crystal	symmetry	theory	remark	result
ordered HfS₀.₅Se₁.₂₅Te₀.₂₅	No. 156	DFT (LDA)	-	calculated band gap 0.00 eV
C₄H₆	No. 12	r2SCAN+D3(BJ)	doubtful	hole mass (harmonic mean over directions) 1.335 m_e